Simulation summary

compound, symmetry, system, theory, remark, result
atomic nitrogen occupying a subsurface interstice of silicon/titanium-terminated TiSi(210), -, "axes b < c < a, 1.0 N atoms/nm², most stable site 2.15 to 4.3 Å deep", BEEF-vdW on rescaled rev-vdW-DF2 geometries, the same calculation in rev-vdW-DF2 missed its lab check on pure metals, absorption energy of N relative to NH3(g) − 3/2 H2(g) (negative = exothermic) 1.14 eV; ΔE relative to on-surface N 1.36 eV
CH3Br* dissociation to CH3* + Br* at the (110) surface of tungsten, -, -, RPBE//rev-vdW-DF2, -, "ETS − EIS, with the adsorbed reactant as initial state 0.33 eV; apparent activation barrier, referenced to the gas-phase reactant 0.16 eV"
ZnInGaO4, "R3m, no. 160", "Ir on the Zn site, ordered approximant, net defect charge +3 e, 1×10²⁶ defects/m³, e-ph scattering omitted", PBEsol (partly with r²SCAN force constants) + T-matrix and Boltzmann transport, "the same calculation in r2SCAN missed its lab check on dopants that give free carriers; the defect's scattering is probably a little low; the real, disordered material conducts heat much less well", "average phonon-defect relaxation rate 1/τ at 0.5 THz, force-constant change only 0.045 ns⁻¹; average phonon-defect relaxation rate 1/τ at 1 THz, force-constant change only 1.0 ns⁻¹; average phonon-defect relaxation rate 1/τ at 1.5 THz, force-constant change only 8.3 ns⁻¹; average phonon-defect relaxation rate 1/τ at 2 THz, force-constant change only 56 ns⁻¹; average phonon-defect relaxation rate 1/τ at 3 THz, force-constant change only 100 ns⁻¹; average phonon-defect relaxation rate 1/τ at 4 THz, force-constant change only 110 ns⁻¹"
Si, "Fd-3m, no. 227", "Co dopant on the Si lattice site at the Shockley partial with 90° between its line and Burgers vector, Burgers vector 1/6⟨112⟩, line along ⟨110⟩, glide plane (111), core structure: glide set, with the double-period reconstruction, one defect per 15.4 Å of line", HSE06 on r²SCAN geometries, the same calculation in r2SCAN missed its lab check, "dislocation binding energy for a Fermi level 0.09 eV above the valence band maximum, positive if attractive 0.93 eV; dislocation binding energy for a Fermi level 0.97 eV above the valence band maximum, positive if attractive 0.70 eV"
an O vacancy with added H near the interface of amorphous Hf0.5Zr0.5O2 on amorphous SiO2, -, 0.3 Å into the amorphous Hf0.5Zr0.5O2 from interface 1, HISS, one site in one model; a metastable level in HSE06; the same calculation in HSE06 missed its lab check, "ε(+1/0) − E_VBM, a-Hf0.5Zr0.5O2 5.15 eV"
Cl-terminated Si0.5Ge0.5(100)-(2×1) (one Cl per dimer atom), -, "one impact of a neutral 25 eV Kr atom, θ = 0°, impact point 0.1 Å from the uppermost Si atom, impact parameter 0.64 Å to an Cl at +1.9 Å and 0.10 Å to an Si at 0 Å relative to the top, Ts = 0 K, depth positive below the highest host atom, negative above", r²SCAN molecular dynamics, "one trajectory, not a mean", depth of the incident particle at 1.3 fs -5.69 Å; depth of the incident particle at 9.8 fs -5.04 Å; depth of the incident particle at 18.5 fs -4.39 Å; depth of the incident particle at 27.5 fs -3.75 Å; depth of the incident particle at 33.7 fs -3.37 Å; depth of the incident particle at 40.4 fs -3.07 Å
anatase TiO2(101) fluorinated to 10.3 F per nm², -, "reaction Ti(HCOO)2* + F* + HCOOH(g) → Ti(HCOO)3* + HF(g) at a top Ti atom (originally bonded to 4 O and 2 F), surface unit cell of 1.16 nm²", ωB97M-V//r²SCAN+rVV10, not checked against measurements, reaction energy of the ligand's uptake 0.44 eV
amorphous In2O3, -, "O atom (bonded to 4 In; 3.09 Å from the defect) at an O vacancy with one H 2.1 Å away (charge -1; as H on metal; the missing O was bonded to 3 In; the metals nearest to the vacant site are In at 1.6 Å, In at 1.8 Å, In at 2.1 Å, In at 3.6 Å and In at 3.8 Å)", HSE06 on r²SCAN geometries, "such values missed their lab check; a learned potential made the glass; it may ionize in a larger cell; metals trap two of the electrons, and in HSE06 such forms are almost never as stable as charge +1", ¹⁷O quadrupolar coupling constant C_Q -2.06 MHz
interstitial H near SiO2 on polar Al0.25Ga0.75N faces, -, "2.6 Å into the Al0.25Ga0.75N from interface 2, the N face, (000-1), of Al0.25Ga0.75N against SiO2, bonded to 1 N at charge +1, bonded to 3 Al at charge -1, Fermi level at the VBM of Al0.25Ga0.75N, against H2 molecules", HISS, one site in one model; its depth differs with its charge; not checked against measurements, E_form(q = -1) 5.08 eV
gas-phase oxidative addition Pt(CH3)2(cod) + HBr → PtH(CH3)2(cod)Br, -, "cod: 1,5-cyclooctadiene", ωB97X-D3(BJ), the path may end in a higher isomer of the product, interatomic distance of the former Br–H bond in the product 4.10 Å; Br–H Mayer bond order in the product (broken bond) 0.11; d(Pt–Br) of the new bond in the product 2.57 Å; MBO of the newly formed Pt–Br bond in the product 0.65; d(Pt–H) of the new bond in the product 1.55 Å; MBO of the newly formed Pt–H bond in the product 0.79
amorphous Ga2O3, -, "O atom (bonded to 3 Ga; 3.63 Å from the defect) at an O vacancy (charge +2; the missing O was bonded to 3 Ga; nearest metals Ga at 2.1 Å, Ga at 2.1 Å, Ga at 2.2 Å, Ga at 3.1 Å and Ga at 3.1 Å)", LAK on r²SCAN geometries, such values missed their lab check; a learned potential made the glass, ¹⁷O quadrupolar coupling constant C_Q 4.73 MHz
Co(0001) (clean surface), -, "surface Co atom (bonded to 9 Co, and to S of the adsorbate; 0.1 Å above the adsorbate-free surface's top heavy atom; one of 2 alike) beside intact adsorbed BuSH, adsorbate coverage of 1.19 per nm²", PBEsol ΔSCF on r²SCAN+rVV10 geometries, "its lab check passed, but had no case like this; its calibration, in a metal, may not carry over; at best metastable, as a reacted form is lower; about the mean of a spin-split line", "binding energy of the Co 2p3/2 photoemission line (zero at the Fermi level, calibrated using one measured line) 778.21 eV"
bimolecular gas-phase abstraction step GeH3 + HfI4 → GeH3I + HfI3, -, -, r²SCAN-D4//ωB97X-D3(BJ), "the same calculation in ωB97M-V missed its lab check on activation energies; the saddle lies below the separated products; part of the path wasn't followed, so the barrier may be higher; strong spin-orbit coupling is left out", "transition-state enthalpy at 298 K (relative to the separated reactants, doublet path) 54.9 kJ/mol"
bulk LaCl3, P63/m, etch reaction LaCl3(s) + 2 Htfac(g) → LaCl(tfac)2(g) + 2 HCl(g) (tfac = trifluoroacetylacetonate), HSE06-D3(BJ)//r²SCAN+rVV10, only r2SCAN+rVV10 has a lab check's verdict, net reaction energy per atom removed 2.79 eV
Mo2C, Pbcn, "Ir migration by the interstitial mechanism, axes a < c < b", r²SCAN, -, q_Bader(Ir) at the transition state -0.62 e; m_Ir at the TS 0 μB; relaxation volume ΔV_rel at the transition state 16.6 Å^3; shortest Ir–C separation in the transition-state geometry 2.25 Å; shortest Ir–Mo separation in the transition-state geometry 2.34 Å
AbbA BccB AbbA BaaB-stacked 4-layer GaSe, -, "stacking sequence read from the bottom up, capital letters denote anions", LDA, not checked against measurements; the LDA lacks long-range dispersion, binding energy per interface between layers 8.85 meV/Å²